First-principles data

Formula	Symmetry	Theory	Result
ordered Mg₀.₂₅Cd₀.₇₅Sb	Pc, No. 7	r2SCAN+rVV10	ρ 6.14 g/cc; E_compound − E_competing phases 15 meV atom⁻¹; cohesive energy 2.27 eV atom⁻¹
TlYTe4	I4/mcm	r2SCAN+rVV10	bulk elastic modulus 37 GPa
Ru₃Ge₄Sb₃	Im3̄m, No. 229	DFT-r2SCAN	magnetization M 0.00 μB per atom
PdBe2	I4/mmm	DFT-r2SCAN	magnetization M 0.00 μB per atom